DFT results

vdW-DF-cx predicts that tetragonal Co1 Hf1 Sc1 Zn1 (P4mm, no. 99) (spins ferromagnetic) has an electronic density of states near the Fermi level (within about 0.4 eV) of 0.762 states/eV per atom and a near-EF spin polarization of -2.86 %.
r2SCAN gives Sc2IrNi2Pt (P-1) an electronic density of states near the Fermi level (within about 0.4 eV) of 0.838 states/eV per atom and a ΔE relative to the C2/m configuration of 0.214 meV/atom.
PBEsol predicts that rhombohedral Ca1 Ir3 Rh1 Sr1 (R3m, no. 160) has an electronic density of states near the Fermi level (within about 0.4 eV) of 0.991 states/eV per atom.
PBEsol gives Pr2Hf2O5S2 (I4/mmm) an electronic density of states near the Fermi level (within about 0.4 eV) of 1.019 states/eV per atom, a near-EF spin polarization of 99.88 % and a maximum local spin moment of 1.896 μB.
PBEsol predicts that tetragonal Cu4 S3 (I41/amd, no. 141) (remark: doubtful: the average over energy may be far from the value at the Fermi level itself, and can even change the other way) has an electronic density of states near the Fermi level (within about 0.4 eV) of 0.404 states/eV per atom.
LDA gives monoclinic C6 Ge5 Si3 (Cm, no. 8) (+2% biaxial strain in the (001) plane) an electronic density of states near the Fermi level (within about 0.4 eV) of 0.080 states/eV per atom.
r²SCAN+rVV10 gives SrPtGe (P213) an electronic density of states near the Fermi level (within about 0.4 eV) of 0.244 states/eV per atom.
AM05 predicts that orthorhombic Al5 Pd3 Ru3 Sn1 (Cmm2, no. 35) has an electronic density of states near the Fermi level (within about 0.4 eV) of 0.262 states/eV per atom.
PBEsol predicts that trigonal Al3 Pt1 Ta1 Ti1 (P-3m1, no. 164) (P-3m1 order with 62% unlike pairs) has an electronic density of states near the Fermi level (within about 0.4 eV) of 0.672 states/eV per atom and a ΔE relative to the P63mc configuration of -6.468 meV/atom.
vdW-DF2 gives KIrAu3C6N6 (P312) an electronic density of states near the Fermi level (within about 0.4 eV) of 0.371 states/eV per atom.
PBEsol predicts that tetragonal Cd1 Ni1 Pd1 Sc1 (P4/nmm, no. 129) has an electronic density of states near the Fermi level (within about 0.4 eV) of 0.457 states/eV per atom and a ΔE relative to the F-43m configuration of 16.38 meV/atom.
SG4 gives orthorhombic Al1 Ir2 Pt3 (Cmmm, no. 65) an electronic density of states near the Fermi level (within about 0.4 eV) of 1.006 states/eV per atom.
OFR2 predicts that monoclinic S6 Sn1 V2 (C2/m, no. 12) (spins ferromagnetic) (remark: doubtful: the average over energy may be far from the value at the Fermi level itself, and can even change the other way) has an electronic density of states near the Fermi level (within about 0.4 eV) of 0.441 states/eV per atom.
r²SCAN+D3(BJ) gives monoclinic Hf3 S2 Se1 Ta1 Te5 (Pm, no. 6) (+3% biaxial strain in the (010) plane, other dimensions held) an electronic density of states near the Fermi level (within about 0.4 eV) of 0.383 states/eV per atom, a strain-induced change in total energy of 10.41 meV/atom and an average in-plane normal stress (+ tensile, − compressive) of 1.877 GPa.
HSE06 predicts that orthorhombic Ga8 Se1 Te3 (Amm2, no. 38) has an electronic density of states near the Fermi level (within about 0.4 eV) of 0.239 states/eV per atom.
vdW-DF2 predicts that orthorhombic Al2 Ru1 (Pnma, no. 62) has an electronic density of states near the Fermi level (within about 0.4 eV) of 0.432 states/eV per atom, a Voigt–Reuss–Hill shear modulus of 66.26 GPa, a Hill-averaged Young's modulus of 171.8 GPa, a relative energy E_rel (reference: Fddd structure) of 89.52 meV/atom, a Poisson's ratio νH in the Hill approximation of 0.297 and a polycrystalline longitudinal elastic wave velocity vl of 6.286 km s⁻¹.